Compound & Case & Method & Remark & Result \\
\hline
solid Zr(C16H20)(BH4)2 (C16H20 has SMILES CC(C)(c1ccc[cH-]1)C(C)(C)c1ccc[cH-]1) & molecular crystal in the P-1 structure, primitive cell of 2 formula units & PBE0-D4//rev-vdW-DF2 & the same calculation in rev-vdW-DF2 missed its lab check on differences between like compounds & energy of sublimation in the static-lattice approximation 112.3 kJ mol⁻¹; estimated sublimation enthalpy ΔH_sub at 298 K (static ΔE_sub − 2RT) 107.4 kJ mol⁻¹; D4 dispersion correction to the static sublimation energy 103.9 kJ mol⁻¹ \\
amorphous InGaZnO4 (a-InGaZnO4) & O atom (bonded to 2 In and 1 Ga; 3.00 Å from the defect) at an O vacancy (charge 0; the missing O was bonded to 3 In and 1 Zn; nearest metals In at 1.7 Å, Zn at 1.7 Å, In at 2.3 Å, In at 2.6 Å and Ga at 3.6 Å) & HSE06 on r²SCAN geometries & such values missed their lab check; a learned potential made the glass & C_Q(¹⁷O) 5.90 MHz \\
I adsorbed on the Al/Ni-terminated (110) surface of NiAl with 10.7 preadsorbed O atoms per nm² & in-plane cell area 0.94 nm² & optB88-vdW//rev-vdW-DF2 & the same calculation in rev-vdW-DF2 missed its lab check on clean surfaces; the surface itself rearranges & adsorption energy (negative values indicate binding) -2.31 eV; change in adsorption energy relative to the clean surface (positive = weaker binding) 0.36 eV \\
half-monolayer (2×1) phase of O in triply coordinated sites on Mo(110) & intact adsorbed N2H4, adsorbed at a surface density of 0.89 × 10¹⁴ per cm² & r²SCAN on r²SCAN+rVV10 geometries & - & work function (WF) of the surface with the adsorbed species 3.80 eV \\
α-As2Te3 & Na_i & HSE06 hybrid DFT & this charge state isn't settled & nearest-neighbour distance d_NN of Na (neighbour: Te), charge +1 2.98 Å; nearest-neighbour distance d_NN of Na (neighbour: As), charge -1 2.77 Å \\
gaseous B(SMe)3 & - & PBE0-D3(BJ) & - & interatomic distance between the central boron atom and the sulfur atom of the ligand 1.798 Å; q(B) of the central atom, IAO -0.22 e; net atomic charge of the central boron atom by Bader partitioning 1.71 e \\
gas-phase reaction Al(C2H5)2Br → Al(C2H5)2 + Br & - & a collision-limit estimate on r²SCAN-D4//PBE0-D3(BJ) with Lindemann falloff & not checked against measurements & decadic logarithm of the maximum rate coefficient in s⁻¹ at 300 °C in 100 Pa of N2 -22.8 \\
one N atom replacing one O atom in amorphous In-Ga-Zn oxide (In:Ga:Zn atomic ratio 2:1:1) & at the oxygen site bound to gallium at 1.86 and 1.90 Å and to indium at 2.05 Å before defect formation & HSE06 (relaxed in HSE06) & a learned potential made the glass; not checked against measurements, and a related check on crystals missed; one site in one model & ΔE_rxn of O vacancy filling (½N2 reference, charge 0 → -1, E_F = E_C, negative when favored) 0.75 eV; ΔE_rxn of O vacancy filling (½N2 reference, charge +2 → -1, E_F = E_C, negative when favored) 0.74 eV \\